{"formula": "TaWMo2S8", "sg": "Pm", "case": "neutral W-on-Mo antisite defect (site 2 of 2), 24-atom simulation cell", "xc": "r²SCAN+D3(BJ)", "electronic density of states near the Fermi level (within about 0.4 eV) [states/eV per atom]": 0.219}
{"formula": "Sb2SeTe2", "sg": "P-1", "xc": "r²SCAN+D3(BJ)", "lattice constant a [angstrom]": 4.196, "lattice constant b [angstrom]": 11.09, "cell length c [angstrom]": 11.30, "D_calc [g/cm^3]": 6.210, "average nearest-neighbor distance [angstrom]": 2.926, "average interlayer distance d [angstrom]": 10.14}
{"formula": "VIrCuGa", "case": "(110) slab, t ≈ 10 Å, outermost Cu atoms replaced with Mn", "xc": "r²SCAN", "magnetization M [μ_B/atom]": 0.6}
{"formula": "TiSi2C3", "sg": "P3m1", "case": "Ga substituting for Ti, 1 in 9", "xc": "r²SCAN", "computed largest energy gap near the Fermi level [eV]": 1.566, "computed gap between the highest occupied and lowest unoccupied levels [eV]": 0.000}
{"formula": "BaMg6Al2", "sg": "P4/mmm", "xc": "PBEsol", "K0 [GPa]": 38}
{"formula": "HfTi2VO8", "case": "(001) slab, around 10 Å in thickness, indices relative to the ordered structure's axes, outermost O exchanged for Se", "xc": "HSE06", "magnetization M [μ_B/atom]": 0.1}
{"formula": "Li2WO4-IV", "sg": "C2/c", "case": "(001) surface, 12.5 Å film", "xc": "r²SCAN", "γ_surf [J/m2]": 0.5}
{"formula": "AgIn4(1 1 0) surface", "sg": "I4/mmm", "case": "d_slab = 9.3 Å", "xc": "r²SCAN", "γ_surf [J/m2]": 0.4}